First-principles data

[PBE0-D3(BJ)//ωB97X-D3(BJ)] the gas-phase dissociation Si(allyl)H3 → Si(allyl)H2 + H (remark: not checked against measurements): ΔE_diss(0 K) = 3.68 eV